Simulation summary

amorphous InGaZnO4 (cooled at 270 K/ps), O atom (bonded to 2 In, 1 Ga and 1 Zn; 2.55 Å from the defect) at an O vacancy (charge +2; the missing O was bonded to 1 In, 2 Ga and 1 Zn; nearest metals Ga at 2.1 Å, In at 2.2 Å, Ga at 2.3 Å, Zn at 2.4 Å and Ga at 3.6 Å) by r²SCAN (remark: such values missed their lab check; a learned potential made the glass) => ¹⁷O quadrupolar coupling constant C_Q 1.61 MHz, electric field gradient asymmetry parameter 0.53